DFT (r2SCAN) run on DyNS2Zr [C2/m, No. 12] (remark: 4f moments left out) finished: net spin moment = 0.00 μ_B/atom
DFT (r2SCAN) run on Ba2GaLaO5 [P2_1/c, No. 14], (100) surface plane finished: surface energy per unit area = 0.88 J m-2
r2SCAN+DMFT at 600 K with no U on the anions run on HgMn2NiO6 [C2/m, No. 12] finished: photon energy at which an insulator's DMFT absorption coefficient reaches 5 μm⁻¹ = 2.4 eV, solar absorptance αs of a 200 nm thick film (DMFT) = 29 %, α(633 nm) from DMFT = 3.0 per μm, reflectivity at 633 nm (DMFT) = 19 %, paramagnetic-phase gap from DMFT optics = 1.9 eV
HSEsol run on BaBiScHfS6 [Pc] finished: static relative permittivity = 31.4
DFT (r2SCAN) run on Hf8O15 [Imm2, No. 44] finished: D_calc = 10.52 g/cm^3, energy above the lowest-energy combination of other phases = 87 meV/atom, E_coh = 7.70 eV atom⁻¹
DFT (r2SCAN) run on AsS3Sc4 [I4/mmm, No. 139] finished: formation energy = -1.99 eV atom⁻¹
DFT (r2SCAN) run on Hf6InSb [Pm-3, No. 200], (201) surface plane finished: electron work function = 4.00 eV
DFT (r2SCAN) run on LiHf6N8 [Fm-3m] finished: shear modulus of elasticity = 185 GPa, modulus of elasticity in tension = 448 GPa
an index that was given by hand run on AlB2 [P6/mmm], gap: HSE06 (remark: with an index that was given by hand) finished: mask ΔBF between two pitches = 5.4 nm, layer thickness d (OD = 3, λ = 193 nm) = 43 nm, photomask dense-line image contrast = 96.7 %, thin-film refractive index (n) at λ = 193 nm = 2.56, k_film(193 nm) = 2.35
DFT (r2SCAN) run on Hf4Nb2O13 [Ima2, No. 46], ISPIN = 1 finished: cell volume per atom = 10.6 A^3/atom
Meep, on r2SCAN run on ordered Zr0.25Ti0.75Ta4N6 [P312, No. 149] finished: WGP extinction ratio at 248 nm = 60.5 dB, optical transmission through the wire-grid polarizer (WGP) at 248 nm = 41 %
an independent-particle absorption spectrum (r2SCAN, shifted to HSE06's gap) run on InLaLiN4Nb [I-4, No. 82] finished: calculated absorption onset offset E_onset − Eg = 0.54 eV, birefringence at a wavelength of 589 nm = 0.169, refractive index at 589 nm = 2.71
HSE06 with spin-orbit coupling where it matters, at 300 K run on Al2GeSiTe2 [R3m] finished: conduction-band DOS effective mass from HSE06 = 1.65 m_e
HSE06 with spin-orbit coupling where it matters, over all directions run on CdCuLuTe4Zn [R3m, No. 160], carriers: electrons finished: conduction-band effective mass = 0.48 m_e
DFT (r2SCAN) run on C3Ca2Th2 [I2_13, No. 199] finished: D_calc = 7.17 g/cm^3, E_coh = 5.63 eV atom⁻¹
DFT (r2SCAN) run on Bi2Mn3Sb [P6_3/mmc, No. 194], (10-16) surface plane finished: electron work function = 4.30 eV
Boltzmann equation in PET-MAD, on a structure that the potential relaxed and DFT didn't run on CsCu3In6SiTe13 [R3, No. 146], temperature: 300 finished: ratio of coherences' conductivity κC to total lattice thermal conductivity at 300 K (Boltzmann equation, machine-learned force field) = 9.00 %, four-phonon scattering rate normalized to the total rate for heat-carrying phonons at 300 K (BTE with MLP force constants) = 12.0 %, κ-weighted median phonon MFP (MLIP, BTE, 300 K) = 60.9 nm, phonon thermal conductivity along a at 300 K from the BTE with MLIP force constants = 1.00 W m⁻¹ K⁻¹, lattice thermal conductivity κb at 300 K from BTE calculations with an ML potential = 1.00 W m⁻¹ K⁻¹, lattice thermal conductivity κL in the c direction at 300 K from the phonon BTE with a machine learning interatomic potential = 0.96 W m⁻¹ K⁻¹
r2SCAN+U run on HgNiO3 [R-3, No. 148] finished: D_calc = 8.96 g/cm^3, energy above the lowest-energy combination of other phases = 155 meV/atom
r2SCAN, quasi-harmonic to first order run on Pr3Tm [Pm-3m] finished: r2SCAN-calculated average linear thermal expansivity at T = 300 K = 8.4 ppm/°C, average linear thermal expansion coefficient from 300 to 1000 K calculated with r2SCAN = 9.0 ppm/°C, average Grüneisen parameter at 300 K (r2SCAN) = 0.69, thermal pressure coefficient αK_T at 300 K calculated with r²SCAN = 0.84 MPa/K
r2SCAN+rVV10 run on Bi5Cd2In [Cm, No. 8] finished: formation energy = 0.10 eV atom⁻¹
DFT (r2SCAN) run on AgInSeTe [I2_12_12_1, No. 24] finished: net spin moment = 0.00 μ_B/atom
Boltzmann equation in r2SCAN run on K2SnZn [Cmcm, No. 63], temperature: 300 finished: average lattice thermal conductivity at 300 K (r2SCAN) = 0.85 W m⁻¹ K⁻¹, minimum over directions of the lattice thermal conductivity κl at 300 K from r2SCAN Boltzmann transport = 0.77 W m⁻¹ K⁻¹, highest-to-lowest directional ratio of lattice thermal conductivity κl at 300 K obtained by solving the BTE with r2SCAN force constants = 1.26, ⟨Γ/ω⟩ (phonon BTE, r2SCAN, 300 K) = 3.70 %, Wigner coherence term as a fraction of the total lattice thermal conductivity at 300 K (r2SCAN, Boltzmann transport) = 12.00 %
DFT (r2SCAN) run on BPt2 [P6_3/mmc, No. 194], (10-11) surface plane finished: surface energy per unit area = 1.26 J m-2
B3LYP run on AlC2LiN4 [Pbcn, No. 60] finished: formation energy = -0.61 eV atom⁻¹